DFT results

crystal  system  method  remark  result
the reaction cyclo[CH2CH2CH2CH2CH2]* → cyclo[CH2CH2CH2CH2CH]* + H* on Cu(111)  -  rev-vdW-DF2  -  C-H bond length in the transition state (breaking bond) 1.88 Å; ν‡ (magnitude of the imaginary frequency, fixed slab) 645 1/cm; net adsorbate charge at the transition state from Bader analysis -0.17 e; zero-point energy correction to the forward activation energy -0.17 eV
aqueous cleavage of the Si-O bond of Si(OH)-O at a corner of the prism Si6O9, on the edge between its two triangles, whose other corners bear H (a cluster model of SiO2) by HF2⁻  plus 3 explicit H2O, etchant conc. 1 M, proceeding associatively on a path other than the lowest found  LC-ωPBE-D3(BJ)/SMD//B3LYP-D4  this method missed its lab check  Gibbs free energy of activation ΔG‡ at 25 °C for the greatest climb from the reactants or any previously reached minimum 62.6 kJ mol⁻¹